r²SCAN predicts that Ti4Bi2P [I4/mcm] has a states at the Fermi level per eV per atom of its element (Ti 3d) of 1.05, a states at the Fermi level per eV per atom of its element (Bi 6s) of 0.009, a states at the Fermi level per eV per atom of its element (Bi 6p) of 0.27 and a states at the Fermi level per eV per atom of its element (P 3p) of 0.022.

r²SCAN+rVV10 gives Sr4SbBr5 [Immm] a mean electron mass of 0.43 electron masses.

r²SCAN+rVV10 gives C16H13N3S [P-1] a distance to the next valence band of 0.01 eV.

r²SCAN shifted to the HSE06 gap gives Pd2P2O7 [C2/m] a refractive index at long wavelengths of 1.93, an electronic permittivity of 3.73, a refractive index at 589 nm of 2.01, a birefringence at long wavelengths of 0.351, a birefringence at 589 nm of 0.423 and a Abbe number of 13.